When Cd5Zn2Se3Te4 in R3m is calculated with PBEsol, the enthalpy of formation is -0.45 eV/atom.
We ran r²SCAN+rVV10 on trigonal Sn2Cd2SeTe3 in P3m1 (remark: doubtful: this method may have relaxed the cell to another structure than the given one) and found that its enthalpy of formation is -0.21 eV/atom.
When C34H54S2 in P-1 is calculated with vdW-DF3-opt1 (remark: doubtful: it includes the strain energy of another functional's geometry), the enthalpy of formation is -0.14 eV/atom.
We ran rev-vdW-DF2 on tetragonal NbW8 in I4/mmm (remark: doubtful: it includes the strain energy of another functional's geometry) and found that its enthalpy of formation is -0.03 eV/atom.
We ran MACE-MPA-0 (machine-learned potential) on Nb2Ni3Si4 in P-3m1 and found that its enthalpy of formation is -0.28 eV/atom.
When Hg3Zn3Se4Te2 in Cm is calculated with PBEsol, the enthalpy of formation is -0.34 eV/atom.
When tetragonal SnTe in I4/mmm is calculated with PET-MAD-S 1.6 (machine-learned potential), the enthalpy of formation is -0.26 eV/atom. As measured, SnTe (NaCl structure (B1), Fm-3m) has a formation enthalpy of -61.2 kJ/mol (298 K).
We ran LDA on MnCN2 in P63/mmc (remark: not the ground state; doubtful: it includes the strain energy of another functional's geometry) and found that its enthalpy of formation is 0.02 eV/atom.
When monoclinic Ba2Zn2PBiO in Cm is calculated with PBEsol, the enthalpy of formation is -1.10 eV/atom.
When orthorhombic Ti3FeCu in Fmmm is calculated with SOGGA (remark: doubtful: it includes the strain energy of another functional's geometry), the enthalpy of formation is -0.10 eV/atom.
We ran MS0 on hexagonal Hf4MgN2Te in P-6m2 and found that its enthalpy of formation is -0.94 eV/atom.
When tetragonal MnFe3Pt in I4mm is calculated with r2SCAN, the enthalpy of formation is -0.18 eV/atom.
When tetragonal Sr4Sn3O10 in I4/mmm is calculated with MACE-MPA-0 (machine-learned potential), the enthalpy of formation is -2.42 eV/atom.
When monoclinic Mg4Zn3CdS8 in C2 is calculated with PET-MAD-S 1.6 (machine-learned potential), the enthalpy of formation is -1.31 eV/atom.
We ran PET-OMAD-S (machine-learned potential) on rhombohedral WSi4C5 in R3m and found that its enthalpy of formation is -0.03 eV/atom.
When rhombohedral Nb2Os3Sn2 in R3m is calculated with PBEsol, the enthalpy of formation is -0.09 eV/atom.